Computed values

| crystal | symmetry | system | theory | remark | V/N [Å3/atom] |
|---|---|---|---|---|---|
| RbSnTe2 | I4/mcm | - | PET-OMat-S (machine-learned potential) | - | 39.4 |
| Ti2Fe2Rh2GaAl | P-4m2 | - | BEEF-vdW | - | 13.4 |
| PdNiCuSn | Pmmm | - | PBEsol | - | 14.0 |
| Rb2NiBr5 | I4mm | - | r2SCAN | - | 34.3 |
| In5GaNAs5 | Cm | at 6 GPa | PET-OMat-S (machine-learned potential) | - | 23.7 |
| Zr5Cu2In | I4/mmm | - | r2SCAN | - | 19.8 |
| Hf2Zr6ON | Fm-3m | uniaxial strain ∥ [110]: +0.5% | PBEsol | - | 18.2 |
| UFe6Ge6 | P6/mmm | - | HSE06 | doubtful | 14.9 |